Computed values

Formula & Space group & Case & Functional & Result & experiment \\
\hline
Pb$_3$SeTe$_2$ & I4/mmm & - & HSEsol & absorption edge at α = 10 μm⁻¹ 1.552 eV; reflectance (589 nm) 60.18 %; optical constant n at 589 nm 6.556; extinction coefficient at 589 nm 2.960; optical constant n at 193 nm 1.254; extinction coefficient at 193 nm 1.187 & - \\
K$_2$CaPbI$_6$ & Fm$\bar{3}$m & - & DSH & absorption edge at α = 10 μm⁻¹ 4.905 eV; reflectance (589 nm) 9.641 %; optical constant n at 589 nm 1.901; extinction coefficient at 589 nm 0.000; optical constant n at 193 nm 2.526; extinction coefficient at 193 nm 1.412 & - \\
Sr2CoTaO6 & Fm-3m & - & HSE12 & absorption edge at α = 10 μm⁻¹ 5.278 eV; reflectance (589 nm) 12.67 %; optical constant n at 589 nm 2.105; extinction coefficient at 589 nm 0.000; optical constant n at 193 nm 2.646; extinction coefficient at 193 nm 0.509 & - \\
NaLiTiTeO$_6$ & R3 & - & PBEsol & absorption edge at α = 10 μm⁻¹ 3.406 eV; reflectance (589 nm) 14.37 %; optical constant n at 589 nm 2.221; extinction coefficient at 589 nm 0.000; optical constant n at 193 nm 2.205; extinction coefficient at 193 nm 0.689 & - \\
BaNb$_2$O$_6$ & Pmma & - & HSE06 & absorption edge at α = 10 μm⁻¹ 4.174 eV; reflectance (589 nm) 15.12 %; optical constant n at 589 nm 2.272; extinction coefficient at 589 nm 0.000; optical constant n at 193 nm 2.266; extinction coefficient at 193 nm 1.567 & - \\
Sr$_2$AgCuS$_2$F$_2$ & P$\bar{4}$m2 & - & evGW0@r2SCAN & absorption edge at α = 10 μm⁻¹ 4.070 eV; reflectance (589 nm) 15.31 %; optical constant n at 589 nm 2.286; extinction coefficient at 589 nm 0.000; optical constant n at 193 nm 2.549; extinction coefficient at 193 nm 1.397 & - \\
NaHSe & Ama2 & - & HSE06+D3(BJ) & absorption edge at α = 10 μm⁻¹ 4.322 eV; reflectance (589 nm) 9.228 %; optical constant n at 589 nm 1.873; extinction coefficient at 589 nm 0.000; optical constant n at 193 nm 2.330; extinction coefficient at 193 nm 1.119 & - \\
IrAsTe & Pca2$_1$ & -0.75% uniaxial strain along [010] & PBEsol & absorption edge at α = 10 μm⁻¹ 1.696 eV; reflectance (589 nm) 52.18 %; optical constant n at 589 nm 5.833; extinction coefficient at 589 nm 1.451; optical constant n at 193 nm 1.433; extinction coefficient at 193 nm 2.525 & - \\
Al$_2$SeSCl$_2$ & Pm & - & r2SCAN+D4 & absorption edge at α = 10 μm⁻¹ 4.970 eV; reflectance (589 nm) 12.10 %; optical constant n at 589 nm 2.067; extinction coefficient at 589 nm 0.000; optical constant n at 193 nm 2.703; extinction coefficient at 193 nm 1.616 & - \\
ordered Hf$_{0.5}$Zr$_{0.5}$S$_3$ & Pm & - & AK13 & absorption edge at α = 10 μm⁻¹ 3.548 eV; reflectance (589 nm) 24.05 %; optical constant n at 589 nm 2.924; extinction coefficient at 589 nm 0.038; optical constant n at 193 nm 2.168; extinction coefficient at 193 nm 1.981 & - \\
HfSn$_4$S$_4$Se$_6$ & P3m1 & - & rMGGAC & absorption edge at α = 10 μm⁻¹ 2.453 eV; reflectance (589 nm) 27.88 %; optical constant n at 589 nm 3.229; extinction coefficient at 589 nm 0.150; optical constant n at 193 nm 2.564; extinction coefficient at 193 nm 2.381 & - \\
SnTe & Pnma & - & HSE06 & absorption edge at α = 10 μm⁻¹ 1.430 eV; reflectance (589 nm) 53.69 %; optical constant n at 589 nm 5.147; extinction coefficient at 589 nm 2.583; optical constant n at 193 nm 0.878; extinction coefficient at 193 nm 1.900 & SnTe (Fm-3m): refractive index 6.5 (at 1000 nm, 298 K) \\
SrNb2O6 & P-31m & - & M06-SX & absorption edge at α = 10 μm⁻¹ 6.141 eV; reflectance (589 nm) 11.07 %; optical constant n at 589 nm 1.997; extinction coefficient at 589 nm 0.000; optical constant n at 193 nm 3.226; extinction coefficient at 193 nm 0.697 & - \\
ordered In$_{0.6}$Al$_{0.4}$P$_{0.6}$Sb$_{0.4}$ & Imm2 & - & r2SCAN+D3(BJ) & absorption edge at α = 10 μm⁻¹ 2.298 eV; reflectance (589 nm) 34.03 %; optical constant n at 589 nm 3.767; extinction coefficient at 589 nm 0.342; optical constant n at 193 nm 1.182; extinction coefficient at 193 nm 2.357 & - \\
SiC$_2$N$_4$ & Pn$\bar{3}$m & +1.2% biaxial strain in the (111) plane & TASK & absorption edge at α = 10 μm⁻¹ 5.666 eV; reflectance (589 nm) 5.274 %; optical constant n at 589 nm 1.596; extinction coefficient at 589 nm 0.000; optical constant n at 193 nm 1.941; extinction coefficient at 193 nm 1.481 & - \\
BeHg3S4 & P-43m & - & HSE06 & absorption edge at α = 10 μm⁻¹ 2.938 eV; reflectance (589 nm) 20.25 %; optical constant n at 589 nm 2.624; optical constant n at 193 nm 2.612; extinction coefficient at 193 nm 1.065 & - \\
CaNiF$_6$ & R$\bar{3}$ & +3.6% biaxial strain in the (11-20) plane, other dimensions held & r2SCAN & absorption edge at α = 10 μm⁻¹ 2.980 eV; reflectance (589 nm) 11.37 %; optical constant n at 589 nm 2.018; extinction coefficient at 589 nm 0.002; optical constant n at 193 nm 0.213; extinction coefficient at 193 nm 0.025 & - \\
CsICl$_6$ & R$\bar{3}$ & - & HSE06 & absorption edge at α = 10 μm⁻¹ 3.329 eV; reflectance (589 nm) 13.35 %; optical constant n at 589 nm 2.151; extinction coefficient at 589 nm 0.000; optical constant n at 193 nm 0.295; extinction coefficient at 193 nm 1.717 & - \\
Pb$_4$GeS$_5$ & I4 & -2.4% biaxial strain in the (001) plane & r2SCAN+rVV10 & absorption edge at α = 10 μm⁻¹ 1.577 eV; reflectance (589 nm) 45.90 %; optical constant n at 589 nm 4.825; extinction coefficient at 589 nm 1.321; optical constant n at 193 nm 1.070; extinction coefficient at 193 nm 1.931 & - \\
Li$_2$TlAsS$_4$ & I$\bar{4}$2m & +1.5% biaxial strain in the (100) plane & HSE06 & absorption edge at α = 10 μm⁻¹ 3.725 eV; reflectance (589 nm) 16.90 %; optical constant n at 589 nm 2.396; extinction coefficient at 589 nm 0.000; optical constant n at 193 nm 2.293; extinction coefficient at 193 nm 1.237 & - \\
ordered Hf$_{0.25}$Zr$_{0.75}$S$_{1.5}$Se$_{0.5}$ & P3m1 & - & HSE06 & absorption edge at α = 10 μm⁻¹ 2.125 eV; reflectance (589 nm) 33.09 %; optical constant n at 589 nm 3.652; extinction coefficient at 589 nm 0.439; optical constant n at 193 nm 2.446; extinction coefficient at 193 nm 1.826 & - \\
Cu$_2$CdSiTe$_4$ & Ama2 & - & B3PW91 & absorption edge at α = 10 μm⁻¹ 2.180 eV; reflectance (589 nm) 32.19 %; optical constant n at 589 nm 3.576; extinction coefficient at 589 nm 0.391; optical constant n at 193 nm 2.290; extinction coefficient at 193 nm 2.207 & - \\
FeO$_4$ & C2/c & at 1.5 GPa & GW (G0W0 from r2SCAN) & absorption edge at α = 10 μm⁻¹ 2.890 eV; reflectance (589 nm) 25.93 %; optical constant n at 589 nm 3.075; extinction coefficient at 589 nm 0.000; optical constant n at 193 nm 1.843; extinction coefficient at 193 nm 1.565 & - \\
Al$_2$B$_6$N$_5$P$_3$ & P3m1 & +1% uniaxial strain along [1-100] & r2SCAN & absorption edge at α = 10 μm⁻¹ 3.715 eV; reflectance (589 nm) 21.30 %; optical constant n at 589 nm 2.714; extinction coefficient at 589 nm 0.021; optical constant n at 193 nm 3.107; extinction coefficient at 193 nm 1.347 & - \\
Cd4ZnS5 & I-4m2 & - & rSCAN & absorption edge at α = 10 μm⁻¹ 3.161 eV; reflectance (589 nm) 19.37 %; optical constant n at 589 nm 2.537; optical constant n at 193 nm 2.366; extinction coefficient at 193 nm 1.735 & - \\
SbGaO$_3$ & Pnma & - & LAK & absorption edge at α = 10 μm⁻¹ 3.324 eV; reflectance (589 nm) 18.88 %; optical constant n at 589 nm 2.537; extinction coefficient at 589 nm 0.000; optical constant n at 193 nm 2.473; extinction coefficient at 193 nm 1.523 & - \\
LiICl$_2$ & P6$_3$/mmc & at 1 GPa & PBEsol & absorption edge at α = 10 μm⁻¹ 3.170 eV; reflectance (589 nm) 17.57 %; optical constant n at 589 nm 2.440; extinction coefficient at 589 nm 0.082; optical constant n at 193 nm 1.655; extinction coefficient at 193 nm 0.230 & - \\
TlNbF$_8$ & Amm2 & - & HSE06 & absorption edge at α = 10 μm⁻¹ 5.673 eV; reflectance (589 nm) 5.364 %; optical constant n at 589 nm 1.603; extinction coefficient at 589 nm 0.000; optical constant n at 193 nm 1.874 & - \\
AlNbF$_8$ & Amm2 & - & r2SCAN+D3(BJ) & absorption edge at α = 10 μm⁻¹ 6.314 eV; reflectance (589 nm) 4.888 %; optical constant n at 589 nm 1.568; extinction coefficient at 589 nm 0.000; optical constant n at 193 nm 2.137; extinction coefficient at 193 nm 0.219 & - \\
Pb$_6$S$_2$SeTe$_3$ & C2/m & +0.75% biaxial strain in the (001) plane & HSE06 & absorption edge at α = 10 μm⁻¹ 1.776 eV; reflectance (589 nm) 53.26 %; optical constant n at 589 nm 6.104; extinction coefficient at 589 nm 1.333; optical constant n at 193 nm 0.857; extinction coefficient at 193 nm 1.463 & - \\
MgCdTe2 & Amm2 & - & HSE06 & absorption edge at α = 10 μm⁻¹ 3.259 eV; reflectance (589 nm) 20.01 %; optical constant n at 589 nm 2.619; extinction coefficient at 589 nm 0.002; optical constant n at 193 nm 2.349; extinction coefficient at 193 nm 2.179 & - \\
MnBeZn$_2$S$_4$ & I$\bar{4}$2m & - & HSE06 & absorption edge at α = 10 μm⁻¹ 4.896 eV; reflectance (589 nm) 15.68 %; optical constant n at 589 nm 2.311; extinction coefficient at 589 nm 0.000; optical constant n at 193 nm 2.971; extinction coefficient at 193 nm 1.164 & - \\